Computed values

formula  space group  case  theory  remark  result
gas-phase dissociative electron attachment e⁻ + BH2(OtBu) → BH(OtBu) + H⁻  -  -  PBE0-D3(BJ)//ωB97X-D3(BJ)  not checked against measurements  thermochemical threshold Eth(0 K) 3.61 eV
a single Ti adatom on W(110)  -  unreacted with the surface  RPBE  the same calculation in r2SCAN+rVV10 missed its lab check  binding energy relative to the free atom (positive = bound) 4.92 eV
clean Ru(0001) surface  -  O atom (in C3NiO3; bonded to C; O-C 1.14 Å) of the adsorbed product of the step Ni(CO)4 → Ni(CO)3* + CO*, surface coverage 0.99 nm⁻²  r²SCAN+rVV10  the product may have lower forms  height z (z = 0 at the top heavy atom of the adsorbate-free surface) 3.8 Å
BN  F-43m  vacancy of N, charge +2, spin 1/2, about Td symmetry, nucleus: N with 4 B at 1.49 to 1.61 Å, 1.49 Å from the atom with the most spin, mean of 12 alike  DD-PBE0 on HSE06 geometries  -  ¹⁴N isotropic hyperfine coupling constant -0.28 MHz; dipolar hyperfine coupling T of ¹⁴N (A∥ = A_iso + 2T) 0.96 MHz; quadrupolar coupling constant CQ for nitrogen-14 -0.53 MHz; Voronoi atomic spin population ρ 0.013 electrons
CO⁺ + Rh(SiH3)(CO)2 + 2e⁻ fragmentation channel of gas-phase Rh(SiH3)(CO)3 under electron impact  -  -  ωB97M-V//ωB97X-D3(BJ)  not checked against measurements  thermochemical threshold Eth(0 K) 15.47 eV
loss of one H from SiH3OC(CH3)(CHC(CH3)(O))* to form SiH2OC(CH3)(CHC(CH3)(O))* and H* on iridium (111)  -  -  harmonic transition-state theory on optB88-vdW//rev-vdW-DF2  the same calculation in rev-vdW-DF2 missed its lab check on barriers; a lower, chelated state may have been missed; the barrier may be far too high, as the path may not begin at the reactant's lowest pose; it probably has a faster way to split; no saddle was found on the path; further bonds break past the saddle  decadic logarithm of the forward rate coefficient in s⁻¹ at 200 °C 8.1; decadic logarithm of the forward rate coefficient in s⁻¹ at 300 °C 9.3; decadic logarithm of the forward rate coefficient in s⁻¹ at 400 °C 10.1
gas-phase oxidative addition Ir(MeCp) + CH4 → IrH(MeCp)(CH3)  -  -  transition-state theory with Eckart tunneling on ωB97M-V//ωB97X-D3(BJ)  this method missed its lab check on rates; a lower saddle may exist; one step's saddle wasn't found in DFT; needs a change of spin, so may be far slower; overstated, as the saddle lies below the reactants; may be far slower at low pressure; strong spin-orbit coupling is left out  log10(k∞/cm³ molecule⁻¹ s⁻¹) at 100 °C on the singlet surface -9.3; log10(k∞/cm³ molecule⁻¹ s⁻¹) at 200 °C on the singlet surface -9.3; log10(k∞/cm³ molecule⁻¹ s⁻¹) at 300 °C on the singlet surface -9.6; log10(k∞/cm³ molecule⁻¹ s⁻¹) at 400 °C on the singlet surface -10.0
m-HfO2  -  Mo at an interstitial site (Mo_{i}), total magnetization (μB): 1 for q = -3, 0 for q = -4  r²SCAN  one charge is never the lowest (negative U); one charge would lose its carrier to a band  ΔQ in the one-dimensional configuration coordinate diagram (-3/-4) 5.65 amu^½ Å; maximum ionic displacement between the -3 and -4 charge states 0.40 Å